Simulation summary

scalar-relativistic r2SCAN run on isolated neutral S–Cu atom pair, lowest-energy electronic solution found, interaction potential in units of the bare nucleus–nucleus Coulomb energy (remark: not checked against measurements) finished: V(r)/[Z₁Z₂e²/(4πε₀r)] at a separation of 0.5 Å = 0.0667, V(r)/[Z₁Z₂e²/(4πε₀r)] at a separation of 0.6 Å = 0.0453, V(r)/[Z₁Z₂e²/(4πε₀r)] at a separation of 0.7 Å = 0.0291, V(r)/[Z₁Z₂e²/(4πε₀r)] at a separation of 0.8 Å = 0.0188, V(r)/[Z₁Z₂e²/(4πε₀r)] at a separation of 0.9 Å = 0.0124, V(r)/[Z₁Z₂e²/(4πε₀r)] at a separation of 1 Å = 0.00846
PBEsol run on LaAl2 (Fd-3m), La_Al–V_Al defect complex (remark: the same calculation in r2SCAN missed its lab check on diffusion in compounds) finished: activation barrier for hopping = 1.65 eV, activation energy for diffusion (formation + migration), stoichiometric crystal at 300 °C = 4.30 eV
rev-vdW-DF2 run on single Cl-for-Ni substitution (site depth 4.4 Å) in Ni-terminated δ-Ni2Si(100), cell edges b₀ < a₀ < c₀ (remark: metastable, as a structure with a displaced host atom lies lower) finished: Cl height above the topmost atoms of the clean surface = -3.84 angstrom, off-centre displacement of the chlorine atom = 0.58 angstrom, distance from the chlorine atom to its nearest nickel neighbor = 2.34 angstrom, distance from the chlorine atom to its nearest silicon neighbor = 2.61 angstrom, net Bader charge of Cl = -0.58 e, maximum host-atom displacement = 0.56 angstrom
HSE06 run on cubic CeO2, Mo(Ce) (remark: this charge state isn't settled) finished: Mo–O nearest-neighbour bond length for charge +3 = 1.78 angstrom, molybdenum displacement from the lattice site in the +3 charge state = 0.09 angstrom
r2SCAN ΔSCF on r2SCAN+rVV10 geometries run on pristine am-InGaZnO4 surface, C atom (bonded to 3 H and Si; C-Si 1.85 Å) of intact adsorbed SiMe3(NHSiMe3), adsorbate coverage of 0.86 per nm² (remark: not checked against measurements; one small patch, and a learned potential made the glass; a bond of the surface opens) finished: core-level C 1s binding-energy shift (relative to C bonded to 3 H and Si in gaseous SiMe3(NHSiMe3)) = -0.21 eV, initial-state part of the C 1s shift (relative to C bonded to 3 H and Si in gaseous SiMe3(NHSiMe3)) = 1.09 eV, final-state (screening) part of the C 1s shift (relative to C bonded to 3 H and Si in gaseous SiMe3(NHSiMe3)) = -1.30 eV
PBEsol run on Si (Fd-3m), ordered alloy with Sn substituting for 1 of 32 Si atoms, electrically neutral I-43m cell of Si31Sn, tensile test along [111], fully relaxed apart from the imposed strain finished: true stress at 15% tensile strain = 18.8 GPa, true stress at 17.5% tensile strain = 19.4 GPa, true stress at 20% tensile strain = 19.2 GPa, true stress at 22.5% tensile strain = 18.8 GPa
HSE06 run on MgO (Fm-3m), Mn on Mg's site, in its lowest form at each charge (remark: the supercell may bias an open shell's anisotropy; not checked against measurements) finished: ΔE_form at ε_vol = -1.5% (hydrostatic), q = +1, E_F at VBM = 10 meV, ΔE_form at ε_vol = +1.5% (hydrostatic), q = +1, E_F at VBM = -10 meV, ΔE_f at -2% biaxial strain in the (001) plane, lowest-energy defect orientation, q = +1, E_F = E_VBM = -55 meV, ΔE_f at +2% biaxial strain in the (001) plane, lowest-energy defect orientation, q = +1, E_F = E_VBM = -55 meV, strain-induced shift in formation energy for the lowest-energy defect orientation, uniaxial stress along [110], -1% strain, q = +1, E_F = E_VBM = 8 meV, strain-induced shift in formation energy for the lowest-energy defect orientation, uniaxial stress along [110], +1% strain, q = +1, E_F = E_VBM = 26 meV
PBEsol run on interfacial Mn in the Cu(111)/N-TaN(0001) coincidence interface (N-terminated TaN, WC structure type), A = 0.66 nm² per solute, coincidence lattice of 4:3 surface meshes, azimuthal rotation 30°, TaN strained by -0.6% and -0.6% (remark: the same calculation in r2SCAN missed its lab check; an idealized interface, with no sites tried inside the TaN; the fracture surfaces are metastable) finished: solute-induced change in the work of separation per solute atom in the Rice-Wang model, solute on the Cu side after fracture (negative = embrittling) = 1.06 eV